First-principles data

With PET-OMAD-S (machine-learned potential), we obtain for Pb5C4Ge in Cm, No. 8 a lowest ω_opt(Γ) (< 0 if imaginary) of 44.00 cm^-1.

With optPBE-vdW, we obtain for Hf2ZrAu3Ag3Zn3 in Imm2, No. 44 a V/N of 18.0 A^3/atom.

With PBEsol, we obtain for ScZr2N in Cmmm, No. 65 a N(E) within ~0.2 eV of EF of 0.705 states/eV per atom, a mean magnitude of the group velocity on the Fermi surface of 3.774 10⁵ m/s, a Voigt–Reuss–Hill shear modulus of 44.06 GPa, a VRH Young's modulus of 116.6 GPa, a direction-averaged Drude plasma frequency of 4.290 eV and a (ρλ)_avg over directions of 11.77 10⁻¹⁶ Ω m².

Calculations on Mn2Fe2PdNi in P2/m with r2SCAN yield a magnetic moment of 2.39 μB per atom.

Calculations on Lu2S2Te in Immm, No. 71 with HSE06 yield a calculated Eg (direct) of 2.875 eV.

Calculations on RbLiZnS2 in C2/c with DD-RSH-CAM yield a calculated VBM–CBM gap of 4.77 eV.

Calculations on MgHgZnSe3 in P3m1 with r2SCAN (remark: without LO-TO splitting) yield a highest phonon wavenumber at q = 0 (without LO–TO splitting) of 295 cm^-1.

Calculations on CaPd2Ge2 in I4/mmm, No. 139 with PBEsol yield a ρ(300 K) of 23.6 uOhm cm.

Calculations on Ru3Zn in I4/mmm, No. 139 with r²SCAN+SOC yield a V/N of 13.5 A^3/atom.

Calculations on Ti3Ni3GeSi2 in P-62m, No. 189 with PBEsol yield a N(E) within ~0.2 eV of EF of 0.627 states/eV per atom, a Voigt–Reuss–Hill shear modulus of 96.52 GPa, a VRH Young's modulus of 246.1 GPa, an elastic tensor component C11 of 287.2 GPa, an elastic tensor component C12 of 120.9 GPa and an elastic tensor component C13 of 135.2 GPa.

With WC, we obtain for Ba3GaO in Pm-3m, No. 221 a V/N of 31.0 A^3/atom.

Calculations on KGaPH in P3m1, No. 156 with LDA yield an electron band mass of 0.15 mₑ.

Calculations on Zn4SSe3 in P3m1 (at 6 GPa) with r2SCAN yield a lowest ω_opt(Γ) (< 0 if imaginary) of 41.14 cm^-1.

With LDA, we obtain for Ru2C in Pnnm, No. 58 a N(E) within ~0.4 eV of EF of 0.916 states/eV per atom.

Calculations on Ruddlesden-Popper Ba2SnO4 in I4/mmm (+1% uniaxial strain along [110]) with r2SCAN yield a calculated VBM–CBM gap of 3.41 eV.

Calculations on carbon subsulfide (C3S2) in Cmce, No. 64 (at a pressure of 0.5 GPa) with optPBE-vdW (remark: without LO-TO splitting) yield a highest phonon wavenumber at q = 0 (without LO–TO splitting) of 2138 cm^-1.

Calculations on B5N3PAs in Imm2, No. 44 with PBEsol yield a shear sound speed (polycrystalline) of 7.277 km s⁻¹ and a Debye temperature derived from elastic moduli of 1179 K.

With r2SCAN, we obtain for TaW3Nb2 in Cmm2, No. 35 a V/N of 16.9 A^3/atom.

Calculations on RuRh in I41/amd, No. 141 with r²SCAN+SOC yield a calculated VBM–CBM gap of 0.00 eV.

Calculations on WAg2 in Immm, No. 71 with PBEsol yield a N(E) within ~0.2 eV of EF of 1.205 states/eV per atom and a mean magnitude of the group velocity on the Fermi surface of 2.889 10⁵ m/s.

Calculations on Cu2CdSiS4 in Pmn21 (+1.5% uniaxial strain along [010]) with evGW@r²SCAN (remark: doubtful: the differences between the cells may be largely numerical noise or rounding) yield a calculated Eg (direct) of 2.104 eV. Measurements on unstrained Cu2CdSiS4 (orthorhombic, Pmn21) find a band gap of 2.45 eV.

Calculations on HfGe3S2Se6 in Pm, No. 6 with rVV10 yield a N(E) within ~0.4 eV of EF of 0.375 states/eV per atom, a Voigt–Reuss–Hill shear modulus of 11.83 GPa, a VRH Young's modulus of 31.18 GPa and a Poisson's ratio (Hill) of 0.318.

Calculations on YNiC2 in Amm2, No. 38 with RPA@r²SCAN yield an E_form of -0.42 eV/atom.

Calculations on Cu3NbS3Se in R3m with TASK yield an electron band mass of 1.28 mₑ.